Computed values

ωB97M-V//ωB97X-D3(BJ) predicts that gaseous BCl3 (name: boron trichloride) has a Cl 3p contribution to the hole orbital after ionisation without geometry relaxation of 100 % and an rms radius of the orbital vacated by ionization without geometry relaxation of 2.1 Å.